Simulation summary

r2SCAN+rVV10 gives amorphous Sn69W16Zn15 oxide (remark: a learned potential made the glass) a high-frequency relative permittivity (ε_∞) of 4.09 and an ε_s of 14.0.

r2SCAN with HSE06's shift gives amorphous Ge36Se42S22 (remark: a learned potential made the glass; this method failed a lab check: Tauc gap, between like materials) a calculated Tauc gap of 1.645 eV.